Computed values

Task: estimate the HSE result for NaLa2CuW4O16 (P1).
Answer: computed band-gap energy 3.00 eV

Task: estimate the r2SCAN+rVV10 result for Sr$_3$B$_2$S$_6$ (C2/c).
Answer: computed band-gap energy 2.61 eV

Task: estimate the DD-RSH-CAM result for MgAl$_{10}$O$_{16}$ (R3m).
Answer: computed band-gap energy 8.72 eV

Task: estimate the HSE result for Cu$_3$TaTe$_2$S$_2$ (Cmm2).
Answer: computed band-gap energy 1.94 eV

Q: What does HSE give for Ag$_2$MgGeTe$_4$ (I$\bar{4}$2m)?
A: The computed band-gap energy is 0.81 eV.

Task: estimate the HSE result for Ag$_2$GeTe$_2$Se (Cmc2$_1$).
Answer: computed band-gap energy 0.59 eV

Q: What does r²SCAN give for Mn$_2$Al$_3$Si$_2$ (Cm)?
A: The computed band-gap energy is 0.00 eV.

Q: What does HSE give for Na$_2$CuAs (Cmcm)?
A: The computed band-gap energy is 1.27 eV.